Calculated properties

crystal; symmetry; case; theory; remark; result
CsCl-type NiAl(110) / Ta-terminated rock-salt TaN(111) (7 atomic planes) / CsCl-type NiAl(110) junction; -; bottom-to-top order, 8:11:8 commensurate interface supercell (surface cells per layer), max. strain 2.4%, layer-to-layer twist of close-packed rows 8°, then 8°; r2SCAN; an idealized interface; "net Bader charge on the lower NiAl per unit interface area -1.6 e/nm²; areal Bader charge density of the TaN 3.1 e/nm²; net Bader charge per unit area of the upper NiAl -1.6 e/nm²"
isolated neutral Li–Tc diatomic system; -; lowest-energy state found, with respect to the isolated atoms; scalar-relativistic LDA; not checked against measurements; "E_int at R = 1.4 Å 2.777 eV; E_int at R = 1.5 Å 1.656 eV; E_int at R = 1.6 Å 0.706 eV; E_int at R = 1.8 Å -0.304 eV; E_int at R = 2 Å -1.097 eV; E_int at R = 2.2 Å -1.555 eV"
gaseous BEt2; -; name: diethylboron; binary-encounter-Bethe (BEB) theory on Hartree-Fock orbitals with an ωB97M-V threshold; not checked against measurements; "total electron impact ionisation cross-section at 8 eV 0.192 Å²; total electron impact ionisation cross-section at 10 eV 0.554 Å²; total electron impact ionisation cross-section at 12 eV 0.860 Å²; total electron impact ionisation cross-section at 15 eV 1.91 Å²; total electron impact ionisation cross-section at 20 eV 4.86 Å²; total electron impact ionisation cross-section at 30 eV 9.19 Å²"
reaction dmap* → CH3N(CH3)CH2C(CH3)O* + H* on Ni(111); -; dmap: 1-dimethylamino-2-propoxide; rev-vdW-DF2; this method missed its lab check; reaction barrier measured from the adsorbed reactant 0.87 eV
CHNH* → CH* + NH* on Si-terminated IrSi(011) (b < a < c); -; -; harmonic transition-state theory on rev-vdW-DF2; this method missed its lab check on barriers; "log10 of the rate constant of the forward reaction in s⁻¹ at 200 °C -4.6; log10 of the rate constant of the forward reaction in s⁻¹ at 300 °C -1.5; log10 of the rate constant of the forward reaction in s⁻¹ at 400 °C 0.6; log10 kb (s⁻¹ per site, unit coverages) at 300 °C 10.9"
amorphous MoO₃ with 4.1 OH/nm² (model of the native oxide on Mo); -; "reaction O-H* + MoCl5 → O-MoCl4* + HCl at a full inhibitor layer of aniline (bound by aniline + OH* → C6H6N* + H2O; 2.7 per nm²), less one molecule per cell,, 1.46 nm² of surface per supercell"; rev-vdW-DF2//r2SCAN+rVV10; "not checked against measurements; one patch of a glass that a learned potential made; the separated products may be too high"; reaction energy between isolated reactants and isolated products -0.50 eV
4H-SiC; -; vanadium in an interstitial position, minimum-energy geometry along the jump path; HSE06; not checked against measurements; "relaxation volume in charge state +2 with the Fermi level at the valence band maximum 10.0 Å3; relaxation volume at charge +2, Fermi level at the bottom of the conduction band 10.7 Å3"
monoclinic ZrO₂; P2₁/c, #14; Al–H defect pair (Al(Zr)–Hᵢ), C1-symmetric defect with net charge -2; r2SCAN; -; "shortest defect bond length d_H-Zr from a single-k-point calculation in the 72-site supercell 1.968 Å; mean Al–O distance over 4 neighbors of the defect Al atom in a 72-site cell with one k-point 1.903 Å; total spin magnetic moment 0 μB"
In-substituted wurtzite GaN (4.17% cation-site substitution); -; σ = 0, single SQS configuration, Ga₄₆In₂N₄₈; PBEsol; the same calculation in HSE06 missed its lab check; calculated electronic band gap (counting any defect levels) 1.74 eV
reaction SiH2OC(CH3)(CHC(CH3)(O))* → acac* + SiH2* on Sc/Si-terminated ScSi(010) (axes c < a < b); -; acac: acetylacetonate; harmonic transition-state theory on r2SCAN+rVV10//rev-vdW-DF2; "the same calculation in rev-vdW-DF2 missed its lab check on barriers; the program warned about an electronic state"; "log10 of the rate constant of the forward reaction in s⁻¹ at 200 °C 9.3; log10 of the rate constant of the forward reaction in s⁻¹ at 300 °C 10.0; log10 of the rate constant of the forward reaction in s⁻¹ at 400 °C 10.5; log10 kb (s⁻¹ per site, unit coverages) at 300 °C 4.1"
α-quartz SiO₂; P3₂21, #154; B–Na defect pair (B(Si)–Naᵢ), charge 0, atom: Na with 6 O at 2.14 to 2.54 Å and 1 B at 2.64 Å, part of the defect; r2SCAN ΔSCF; such values missed their lab check, which had only other elements; "ΔEB(Na 1s) relative to Na_i (q = +1) -1.40 eV; initial-state contribution to the Na 1s core-level shift relative to interstitial Na in charge state +1 -1.36 eV; final-state contribution to the Na 1s core-level shift relative to interstitial Na in charge state +1 -0.04 eV"
gas-phase reaction SnH3(NEtMe) → SnH3(NHMe) + C2H4; -; -; CCSD(T)//PBE0-D3(BJ); not checked against measurements; heat of reaction at 298 K (ΔH, negative if exothermic) 75.6 kJ/mol
the gas-phase dissociation GeH3I⁺ → GeH2I⁺ + H; -; -; ωB97M-V//ωB97X-D3(BJ); not checked against measurements; dissociation energy at 0 K 1.87 eV
Σ53 (6-41)[11-2] symmetric tilt grain boundary in bcc W; -; -; r2SCAN; not checked against measurements; "reversible work of separation into plain, relaxed crystal faces 4.88 J m⁻²; energy per unit area to cleave the defect-free crystal along the boundary planes 7.74 J m⁻²"
tetragonal Hf₂Pd; I4/mmm, #139; r2SCAN-relaxed structure; PBEsol; -; average Fermi velocity 5.31 ×10⁵ m/s
dissociation of adsorbed Al(N(CH₃)₂)Cl into adsorbed Al(N(CH₃)₂) and adsorbed Cl on the Al-terminated Al₃Ta(110) surface; -; -; rev-vdW-DF2; this method puts whole depositions too far uphill; ΔrE for separately adsorbed species 0.75 eV